| Compound | Functional | Remark | Effective work function [eV] |
|---|---|---|---|
| Al3Mg on top of a-HfO2 | r²SCAN | a learned potential made the glass; this method failed a lab check: effective work function on HfO₂ | 3.390 |